Simulation summary

Q: What does DD-r2SCAN give for a vacancy–vacancy defect pair (Va(In)–Va(O)) in bixbyite indium oxide (In site, CN = 6 (O), d_avg = 2.19 Å, M = 1 μB (q = 0), 0 μB (q = -1)) (remark: one charge is never the lowest (negative U); such values missed their lab check)?
A: The vertical emission energy for recombination of a conduction band electron with the defect in charge state 0 is 0.28 eV and the vertical optical ionization energy, electron to the conduction band, initial charge state -1 is 2.68 eV.

Q: What does ωB97X-D3(BJ) give for the gas-phase ligand exchange Ta(N(CH3)2)5 + AlH(CH3)2 → TaH(N(CH3)2)4 + Al(N(CH3)2)(CH3)2?
A: The Ta–N interatomic distance for the bond that reacts in the first reactant is 2.02 angstrom, the MBO(Ta–N) for the reacting bond in the first reactant is 1.10, the Hirshfeld charge of Ta in the first reactant is 0.73 e, the separation between the Al and H atoms of the second reactant's reacting bond is 1.59 angstrom, the Al–H Mayer bond order in the second reactant (reacting bond) is 0.94 and the Hirshfeld partial charge on the Al atom of the second reactant is 0.55 e.

Q: What does r2SCAN give for an O atom (bonded to 1 Ga and 2 Zn; 3.39 Å from the defect) at an O vacancy (charge +2; the missing O was bonded to 2 Ga and 1 Zn; nearest metals Ga at 1.9 Å, Ga at 2.0 Å, Zn at 2.0 Å, Zn at 3.2 Å and Ga at 3.3 Å) in amorphous ternary oxide containing gallium and zinc in a mole ratio of 2 to 1 (remark: such values missed their lab check; a learned potential made the glass; includes a lasting rearrangement of the glass)?
A: The ¹⁷O quadrupolar coupling constant C_Q is 5.07 MHz and the asymmetry parameter of the nuclear quadrupole interaction is 0.56.

Task: estimate the r2SCAN result for Si,Sn-codoped polar orthorhombic HfO₂ (Pca2₁) with 6.25% Si and 6.25% Sn on the cation sites (cell and ions relaxed to zero stress, single Hf₂₈Si₂Sn₂O₆₄ SQS cell) (remark: the polar phase is strongly distorted).
Answer: εr^S (static, mean) 26.3, clamped static relative permittivity along a (long axis) 17.2, static dielectric constant along b at fixed strain 26.7 and static dielectric constant along the polar c axis at fixed strain 34.8